formula & space group & method & wavelength (dip in reflectance) [nm] & reflectance (dip in reflectance) [%] \\
\hline
hexagonal IrO$_{3}$ (iridium trioxide) & P6$_{3}$22, no. 182 & DFT (r2SCAN) & 520 & 42 \\